Computed values

silicon dangling bond back-bonded to three carbon atoms near the interface of SiO2 with the (1-100) face of 4H-SiC, 4H-SiC side, 0.3 Å from interface no. 1 by HSE06 (remark: one site in one model; this method failed its lab check) → vertical +1 → 0 trap level referenced to the VBM of 4H-SiC 2.38 eV, E_relax after vertical transition (+1 → 0) 0.81 eV, vertical 0 → +1 trap level referenced to the VBM of 4H-SiC 0.64 eV, E_relax after vertical transition (0 → +1) 0.93 eV, offset ΔQ of the potential energy minima in the configuration coordinate diagram, +1/0 1.9 amu^½ Å